Formula  System  Method  Remark  Dissociation energy at 0 K [eV]
gas-phase diatomic SiH dissociating to Si + H  -  B2GP-PLYP-D3(BJ)//ωB97X-D3(BJ)  not checked against measurements  2.99
gas-phase dissociation TiCl3(SMe) → TiCl3 + SMe  -  CCSD(T)//ωB97X-D3(BJ)  not checked against measurements; some of this molecule's thresholds have a large triples correction  2.87
gas-phase dissociation BMe2(OEt) → BMe2 + OEt  -  PBE0-D3(BJ)//ωB97X-D3(BJ)  not checked against measurements; a structure keeps a stray imaginary mode  5.56
the gas-phase dissociation AlHI → AlI + H  -  CCSD(T)//ωB97X-D3(BJ)  not checked against measurements  1.55
gas-phase dissociation VCp → V + Cp  -  PBE0-D3(BJ)//ωB97X-D3(BJ)  not checked against measurements; a ground state's spin is unsure  3.91
gas-phase dissociation HfCl(OEt) → HfCl + OEt  -  B2GP-PLYP-D3(BJ)//ωB97X-D3(BJ)  not checked against measurements; the spin-orbit correction may lower a closed shell slightly too much; spin-contaminated; a structure keeps a stray imaginary mode  5.52
gas-phase dissociation WCp2H → WCpH + Cp  -  r²SCAN-D4//ωB97X-D3(BJ)  not checked against measurements  5.24
gas-phase dissociation AlH(OiPr) → Al(OiPr) + H  -  B2GP-PLYP-D3(BJ)//ωB97X-D3(BJ)  not checked against measurements  1.41
removal of CO from gaseous FeBr(CO)3 to leave FeBr(CO)2  -  PBE0-D3(BJ)//ωB97X-D3(BJ)  not checked against measurements; a ground state's spin is unsure  0.81
the gas-phase dissociation BMe(PH3) → BMe + PH3  -  CCSD(T)//ωB97X-D3(BJ)  not checked against measurements; a ground state's spin is unsure  0.01
splitting of a free MoF2Cl4 molecule into neutral MoFCl4 and F fragments  -  PBE0-D3(BJ)//ωB97X-D3(BJ)  not checked against measurements  2.81
gas-phase dissociation Ni(CO)2(NCMe) → Ni(CO)2 + MeCN  NCMe: acetonitrile  ωB97M-V//ωB97X-D3(BJ)  not checked against measurements  0.89
gas-phase dissociation TaCl(OMe) → TaCl + OCH3  -  PBE0-D3(BJ)//ωB97X-D3(BJ)  not checked against measurements; a ground state's spin is unsure  5.35
gas-phase dissociation EtCOOH → CH3CH2CO + OH  parent molecule: propionic acid  r²SCAN-D4//ωB97X-D3(BJ)  not checked against measurements  4.53
splitting of a free HN3 molecule into neutral N2H and N fragments  parent molecule: hydrazoic acid  PBE0-D3(BJ)//ωB97X-D3(BJ)  not checked against measurements  4.57
the gas-phase dissociation AsH2(OEt) → AsH2 + OEt  -  ωB97M-V//ωB97X-D3(BJ)  not checked against measurements; a structure keeps a stray imaginary mode  2.77